Computed values

Crystal, Space group, Case, Functional, Remark, Result
solid CaF2, Fm-3m, etch reaction CaF2(s) + CO(g) → CaF2(CO)(g), rev-vdW-DF2//r2SCAN+rVV10, only r2SCAN+rVV10 has a lab check's verdict, overall reaction energy per atom removed 3.77 eV
TiAl3, "I4/mmm, no. 139", "D022 structure, [001] tensile loading, all other stress components relaxed to zero", DFT-r2SCAN, -, strain energy (at 15% tensile strain) 192.6 meV/atom; strain energy (at 17.5% tensile strain) 249.7 meV/atom; strain energy (at 20% tensile strain) 310.4 meV/atom
monoclinic HfO2, "P21/c, no. 14", "C–Ta defect pair (C_O–Ta_Hf), most stable geometry for each charge state", DFT-HSE06, not checked against measurements, "change in formation energy at a hydrostatic volume change of -1.5% (charge -1, Fermi level at the valence band top) 53 meV; change in formation energy at a hydrostatic volume change of +1.5% (charge -1, Fermi level at the valence band top) -26 meV; change in formation energy at -2% biaxial strain in the (001) plane (charge -1, Fermi level at the valence band top) 79 meV; change in formation energy at +2% biaxial strain in the (001) plane (charge -1, Fermi level at the valence band top) -29 meV; change in formation energy at -1% strain under uniaxial stress along [100] (charge -1, Fermi level at the valence band top) 49 meV; change in formation energy at +1% strain under uniaxial stress along [100] (charge -1, Fermi level at the valence band top) -43 meV"
gaseous AlMe2(OH2), -, name: aquadimethylaluminium, binary-encounter-Bethe (BEB) theory on G0W0 levels//ωB97X-D3(BJ), not checked against measurements, electron energy at the peak of the ionization cross section 64 eV
isolated C atom adsorbed on the basal plane of single-layer 1T-SnS2, -, -, DFT-PBEsol, "not checked against measurements; the adatom is metastable, as it's lower once it enters or rearranges the surface", adsorption energy from the free atom (negative if bound) -5.122 eV
gaseous B(CH3)2(OH), -, -, ωB97X-D3(BJ), -, dipole moment 1.45 D
tetragonal SrTiO3, "I4/mcm, no. 140", "Cd substitutional on Ti, total spin moment of 1 μB in the +1 charge state and 0 μB in the 0 charge state, with a metastable structure in the 0 charge state", HSE06 + one-dimensional multiphonon theory, "depends on the cell's size; may include a distortion of the host itself; from an extrapolated curve; such values missed their lab check badly, and real capture can be far faster", direct multiphonon capture cross-section at 300 K (hole capture at charge 0) 3.4e-17 cm²; direct multiphonon capture cross-section at 150 K (hole capture at charge 0) 6e-18 cm²; direct multiphonon capture cross-section at 450 K (hole capture at charge 0) 8.1e-17 cm²; direct multiphonon capture coefficient at 300 K (hole capture at charge 0) 2.2e-10 cm³/s; activation energy of the capture cross-section near 300 K (hole capture at charge 0) 0.06 eV
α-quartz SiO2, -, "Re substitutional on Si, charge 0, spin 1/2, about C2 symmetry, nucleus: Si with 4 O at 1.60 to 1.63 Å, 3.13 Å from the atom with the most spin, mean of 2 alike", PBEsol on HSE06 geometries, the isotropic part lacks core polarization, isotropic ²⁹Si hyperfine coupling a -5.41 MHz; axial ²⁹Si hyperfine coupling b (A∥ = a + 2b) -0.92 MHz
GaP, F-43m, "recoiling P atom, bonded to 4 Ga, 144-atom cell at 0 K, kicked along [0.32 -0.48 1], 26° from pointing at a bonded neighbour, on a line that passes 1.0 Å from the Ga atom 2.1 Å ahead", r2SCAN molecular dynamics, "not checked against measurements; may be off, as a trajectory didn't conserve energy well; from the kinematics of one head-on collision with a free atom", minimum H ion energy to give the threshold recoil (for any lasting damage) 306 eV; minimum He ion energy to give the threshold recoil (for any lasting damage) 92.3 eV; minimum B ion energy to give the threshold recoil (for any lasting damage) 48.8 eV; minimum F ion energy to give the threshold recoil (for any lasting damage) 39.7 eV; minimum Ar ion energy to give the threshold recoil (for any lasting damage) 38.0 eV; minimum As ion energy to give the threshold recoil (for any lasting damage) 45.2 eV
"HF cleavage of the Si-O bond of Si(C2H5)(CH3)2-OSiH3, a cluster model of a silylated oxide or low-k film, in water", -, "3 more waters included explicitly, 1 mol dm⁻³ etchant, proceeds directly with no adduct", ωB97M-V/SMD//B3LYP-D4, this method missed its lab check; the change with temperature is unreliable, "Gibbs energy barrier at 80 °C (largest rise from the reactants or any minimum reached first) 116.2 kJ/mol; log10 of the Eyring rate per bond in s⁻¹ (80 °C, 1 mol/L of etchant) -4.3"
bixbyite Sc2O3, -, Br substitutional on O, DD-RSH-CAM, an unsure finite-size correction; the carriers may be the host's own; a charge may not be stable; the host's gap may be too wide; this method missed its lab check, transition level above valence band (+5/+4) 1.19 eV; transition level below conduction band (+5/+4) 6.09 eV
h-BN, P63/mmc, "Al on B's site next to Be on B's site, at the measured lattice, charge 0, spin 1/2, about C1 symmetry, nucleus: N with 2 B at 1.41 Å and 1 Be at 1.55 Å, 2.55 Å from the atom with the most spin", DFT-HSE06, -, isotropic ¹⁴N hyperfine coupling a 7.68 MHz; axial ¹⁴N hyperfine coupling b (A∥ = a + 2b) 3.44 MHz; quadrupole coupling eQVzz/h of ¹⁴N -1.73 MHz; field-gradient asymmetry η 0.37; net spin on the atom (in its Voronoi cell) 0.057 electrons; net s spin on the atom (in its PAW sphere) 0.003 electrons
MoP, "P-6m2, no. 187", Cd substitutional on P, PBEsol on r2SCAN geometries, not checked against measurements, solution energy (against bulk Cd and bulk P) 3.97 eV
reaction MoCp(CO)2(NO)* → Mo(CO)2(NO)* + (Cp)* on Mo(110) precovered with 9.1 NH per nm², -, periodic surface cell of 1.75 square nanometres, rev-vdW-DF2, "the layer has a lower arrangement that the search missed; the layer rearranges into a higher form than its reference, and a lower one may exist; a lower path may have been missed; DFT didn't follow the whole path", Mo-C distance in the transition state (breaking bond) 3.66 Å; magnitude of the transition state's imaginary frequency (rigid slab) 81 cm-1; net Bader charge on the adsorbate in the transition state -2.00 e; zero-point correction to the forward barrier -0.12 eV
Rh(CH2CHCH2)(CO)2 adsorbed on Rh(211) precovered with 7.5 O per nm², -, 1.07 nm² cell, RPBE//rev-vdW-DF2, "the same calculation in rev-vdW-DF2 missed its lab check on clean surfaces; the layer rearranges into a higher form than its reference, and a lower one may exist", adsorption energy (negative if bound) -0.20 eV
amorphous In-Ga-Zn-O (In:Ga:Zn = 1:4:1), -, "O atom (bonded to 1 In, 1 Ga and 1 Zn at 1.83 to 2.06 Å), quenched structure 3, no defects", DFT-r2SCAN, such values missed their lab check; a learned potential made the glass, quadrupole coupling C_Q of ¹⁷O 5.40 MHz; field-gradient asymmetry η 0.27
Al2Ti, "Cmmm, no. 65", "anti-site disordering, LRO parameter S = 0.74 (S = 1 ordered, S = 0 random), ferromagnetic starting moments, static lattice, direction-averaged, two-current model with spin channels in parallel", PBEsol + Kubo-Greenwood, not checked against measurements; spin mixing could raise it; relaxed without spin, residual resistivity 144 μΩ cm
glassy GeSe2, -, "reaction Ge-Se + HCl → Ge-Cl + H-Se of one molecule with one Ge-Se bond, one representative site, d(Ge–Se) = 2.35 Å, ∠Ge–Se–Ge = 107°, attacked Ge bound to 4 Se, leaving Se to 2 Ge", rev-vdW-DF2 on r2SCAN+rVV10 geometries, not checked against measurements; a learned potential made the glass, energy of the molecule beside the bond before it reacts (relative to the free gas and the empty glass) 0.27 eV
β-Ga2O3, "C2/m, no. 12", "Be–Si defect pair (Be_Ga–Si_Ga), charge 0, on the Ga site with 4 O at 1.84 to 1.87 Å, atom: Si with 4 O at 1.64 to 1.67 Å, part of the defect", DFT-r2SCAN, -, Bader charge of Si (ground state) 3.20 e
chlorine-passivated Si(111) surface with one Cl per outermost Si atom, -, "surface Si atom (bonded to 3 Si, and to O of the adsorbate; 3.0 Å below the adsorbate-free surface's top heavy atom; one of 2 alike) beside reacted RuO4 (split into ClO2Ru (with Cl from the slab, on Si) and 2 × O (on Si)), at a coverage of 0.87/nm²", r2SCAN+rVV10, other products may be lower, shortest bond length Si-Si 2.31 Å; longest bond length Si-Si 2.32 Å; bond length Si-O (to the adsorbate) 1.64 Å
Ga-Zn-O in the amorphous phase (Ga:Zn at. ratio 1:1), -, "O atom (bonded to 2 Ga and 1 Zn; 3.86 Å from the defect) at an O vacancy holding one H (charge -1; as H on metal; the missing O was bonded to 2 Ga and 1 Zn; nearest metals Zn at 1.7 Å, Ga at 1.9 Å, Zn at 2.5 Å, Zn at 3.0 Å and Ga at 3.1 Å)", HSE06 on r2SCAN geometries, such values missed their lab check; a learned potential made the glass; metals trap two of the electrons; includes a lasting rearrangement of the glass, quadrupole coupling C_Q of ¹⁷O 6.27 MHz
"capacitor at V = 0 (film: wurtzite Al0.67Sc0.33N (0001), both electrodes: TiN (111) with Ti termination)", -, "8 cation planes thick, ordered alloy with zigzag chains of the rarer cation, rock-salt TiN strained to fit the film, abrupt single-domain model, with Pt in place of the metal of the electrode's first plane at its top interface, polarized away from the top interface, at the interface that the polarization points away from", r2SCAN+rVV10, not checked against measurements; the electrode is strained by up to 5.6%; an electrode reconstructed, areal density of contacts from the film's Al to the electrode's Pt 10.9 per nm²; shortest length of contacts from the film's Al to the electrode's Pt 2.80 Å; mean length of contacts from the film's Al to the electrode's Pt 2.90 Å
4H-SiC, "P63mc, no. 186", "Mg–O defect pair (Mg_Si–O_C), 4H polytype, charge +1, spin 1/2, on the hexagonal site of C and the quasi-cubic site of Si, about C1 symmetry, nucleus: C with 4 Si at 1.88 to 1.90 Å, 2.89 Å from the atom with the most spin, the higher in isotropic coupling's size of 2 such", DFT-HSE06, -, principal ¹³C hyperfine value (smallest in size) 7.23 MHz; principal ¹³C hyperfine value (middle in size) 7.36 MHz; principal ¹³C hyperfine value (largest in size) 27.0 MHz; core-polarization part of the isotropic ¹³C hyperfine coupling -7.11 MHz
O vacancy near the interface of amorphous Al2O3 on single-layer MoS2, -, at a depth of 1.5 Å in amorphous Al2O3 from interface 1, r2SCAN+rVV10, one site in one model; one charge is only metastable; the same calculation in HSE06 missed its lab check, transition level above valence band of monolayer MoS2 (+1/0) 1.94 eV
amorphous In-Ga-Zn-O (In:Ga:Zn = 2:3:1), -, "O atom (neighbours Ga at 1.97 Å (which has 5 O), Ga at 2.02 Å (5 O), In at 2.29 Å (6 O), In at 2.31 Å (6 O)), quench 2, defect-free, rearranged to lower energy, 1 eV broadening, energies calibrated to expt. ZnO peak", r2SCAN with half a core hole, such values missed their lab check; a learned potential made the glass, onset of the O K-edge absorption (where the cross-section reaches 0.25 Mb) 532.34 eV; centroid of the O K-edge absorption (over 528 to 548 eV) 538.61 eV; peak energy of the O K-edge absorption (1st of 3 peaks) 534.4 eV; peak energy of the O K-edge absorption (2nd of 3 peaks) 538.6 eV; peak energy of the O K-edge absorption (3rd of 3 peaks) 542.4 eV
bare W(110), -, "band of the C-C stretch of CH bonded to two C and W (mixed with the bend of CH bonded to two C and W; the higher in wavenumber of 2 such; 2 modes per cell) at the reacting site after the step RuCp2 → Ru(C5H5)* + C5H5*, 1.1 nm² cell", r2SCAN+rVV10, the product may have lower forms, mean length of the stretching bonds 1.477 Å; Cartesian force constant between the bond's two atoms (along the bond) 19.1 eV/Å²; share of the named motion in the band 42 %
monoclinic ZrO2, "P21/c, no. 14", "Nb–Sr defect pair (Nb_Zr–Sr_Zr), charge -2, spin 1/2, about C1 symmetry, nucleus: O with 3 Zr at 2.07 to 2.34 Å and 1 Nb at 2.29 Å, 2.29 Å from the atom with the most spin", r2SCAN on HSE06 geometries, -, net spin on the atom (in its Voronoi cell) 0.028 electrons
Ga-Zn-O in the amorphous phase (Ga:Zn at. ratio 2:1), -, "H atom (neighbours Ga at 1.65 Å (which has 4 O), Zn at 1.69 Å (3 O); nearest O at 2.63 and 2.64 Å) at an O vacancy holding one H (charge +1; as H on metal; the missing O was bonded to 2 Ga and 1 Zn; nearest metals Zn at 1.7 Å, Ga at 1.8 Å, Ga at 3.1 Å, Ga at 3.3 Å and Ga at 3.3 Å)", LAK on r2SCAN geometries, "such values missed their lab check, which had only other elements; a learned potential made the glass", quadrupole coupling C_Q of ²H 0.085 MHz; field-gradient asymmetry η 0.26
In-Zn-O in the amorphous phase (In:Zn at. ratio 1:3), -, "O atom (bonded to 2 In and 2 Zn; 2.90 Å from the defect) at an O vacancy holding one H (charge -1; as H on metal; the missing O was bonded to 1 In and 3 Zn; nearest metals In at 1.5 Å, Zn at 1.8 Å, Zn at 1.9 Å, Zn at 2.2 Å and In at 3.3 Å)", DFT-r2SCAN, "not checked against measurements; a learned potential made the glass; it may ionize in a larger cell; metals trap two of the electrons, and in HSE06 such forms are almost never as stable as charge +1; without the cell's charged background, about 0.2 eV higher per unit of positive charge; with the core hole its sign may differ", initial-state O 1s binding-energy shift (relative to its element's mean in the defect-free film) 0.15 eV; initial-state O 1s binding-energy shift (relative to the same atom without the defect) -0.03 eV
Ga-Zn-O in the amorphous phase (Ga:Zn at. ratio 5:1), -, "Ga atom (bonded to 4 O; 3.04 Å from the defect) at an O vacancy with one H 2.2 Å away (charge -1; as H on metal; the missing O was bonded to 2 Ga and 1 Zn; the metals nearest to the vacant site are Ga at 1.6 Å, Ga at 1.7 Å, Zn at 2.4 Å, Ga at 3.0 Å and Ga at 3.1 Å)", DFT-r2SCAN, "not checked against measurements; a learned potential made the glass; metals trap two of the electrons; without the cell's charged background, about 0.2 eV higher per unit of positive charge; with the core hole its sign may differ", initial-state Ga 1s binding-energy shift (relative to its element's mean in the defect-free film) -0.08 eV; initial-state Ga 1s binding-energy shift (relative to the same atom without the defect) -0.15 eV
In-Ga-O in the amorphous phase (In:Ga at. ratio 2:1), -, "O atom (neighbours Ga at 2.00 Å (which has 5 O), In at 2.11 Å (6 O), In at 2.16 Å (6 O), In at 2.21 Å (5 O)), quenched structure 7, no defects, broadening of 1 eV, energy axis shifted so the ZnO peak matches experiment", r2SCAN with a full core hole, such values missed their lab check; a learned potential made the glass, onset of the O K-edge absorption (where the cross-section reaches 0.25 Mb) 531.77 eV; centroid of the O K-edge absorption (over 528 to 548 eV) 538.84 eV; peak energy of the O K-edge absorption (1st of 3 peaks) 533.9 eV; peak energy of the O K-edge absorption (2nd of 3 peaks) 537.3 eV; peak energy of the O K-edge absorption (3rd of 3 peaks) 540.1 eV
pristine Pt(111), -, "Cl atom (bonded to 3 Pt of the surface; one of 2 alike) of the adsorbed product of the step SiH2Cl* → SiH2* + Cl* (earlier: SiH2Cl2 dissociates at its bond to Cl), at a coverage of 0.94/nm²", r2SCAN+rVV10, the program warned about the relaxation's electronic state; the product may have lower forms, shortest bond length Cl-Pt (to the surface) 2.45 Å; longest bond length Cl-Pt (to the surface) 2.56 Å; height above the adsorbate-free surface's top heavy atom 1.8 Å